a-Si-Ba-O-N (cation ratio Si:Ba = 60:40, N/(N+O) = 0.2) was studied in r²SCAN+rVV10 (remark: a learned potential made the glass), where its density equals 4.042 g/cm³, its Young modulus equals 63.594 GPa, its average cation coordination number equals 5.409, its mean bond length ⟨d⟩ equals 2.304 Å and its ΔE_f equals -2.740 eV/atom.
Within r²SCAN+rVV10, amorphous Sb49Te29Se22 (remark: a learned potential made the glass) is found to have a density of 5.74 g/cm³.
Within r²SCAN+rVV10, a-AlYHfOx (Al:Y:Hf = 53:24:23) (remark: a learned potential made the glass) is found to have a harmonic vibrational heat capacity per unit mass at 100 K of 0.163 kJ/(kg K), a harmonic vibrational heat capacity per unit mass at 150 K of 0.260 kJ/(kg K), a harmonic vibrational heat capacity per unit mass at 200 K of 0.340 kJ/(kg K), a harmonic vibrational heat capacity per unit mass at 250 K of 0.403 kJ/(kg K), a harmonic vibrational heat capacity per unit mass at room temperature of 0.450 kJ/(kg K) and a harmonic vibrational heat capacity per unit mass at 400 K of 0.514 kJ/(kg K).
Within r²SCAN+rVV10, a-HfLaOx (Hf:La = 80:20) (remark: a learned potential made the glass) is found to have a density of 8.65 g/cm³.
Within r²SCAN+rVV10, a-LaZrGeOx (La:Zr:Ge = 51:42:7) (remark: a learned potential made the glass; this method failed its lab check; its conductivities tend to be low) is found to have an Allen-Feldman thermal conductivity at room temperature of 0.774 W/mK and a thermal diffusivity a (T = 300 K) of 0.347 mm²/s.
amorphous Si74Sc26 oxynitride with 27% N was studied in DFT (r2SCAN) (remark: a learned potential made the glass), where its formation energy E_f equals -2.519 eV/atom.
a-AlHfTiOx (Al:Hf:Ti = 46:27:27) was studied in r²SCAN+rVV10 (remark: a learned potential made the glass), where its density equals 5.379 g/cm³, its Young modulus equals 142.041 GPa, its average cation coordination number equals 5.401, its mean bond length ⟨d⟩ equals 1.945 Å and its ΔE_f equals -3.387 eV/atom.
amorphous tin indium oxide (Sn₀.₅₆In₀.₄₄O₁.₇₈) was studied in r²SCAN+rVV10 (remark: a learned potential made the glass), where its electronic dielectric constant ε_el equals 4.37 and its static dielectric constant (electronic + ionic) equals 15.2.